Simulation summary

Q: What does r2SCAN on r2SCAN+rVV10 geometries give for a surface Cu atom (bonded to 9 Cu, and to Zn of the adsorbate; level with the adsorbate-free surface's top heavy atom; one of 3 alike) beside the adsorbed product of the step ZnEt* → Zn* + Et* (earlier: ZnEt2 dissociates at its bond to Et) on uncovered (111) face of copper (coverage = 1.14/nm2) (remark: the product may have lower forms)?
A: The net Bader charge of the copper atom in the ground state is -0.07 e and the net Bader charge of the core-ionized copper atom, core-hole charge included is 0.42 e.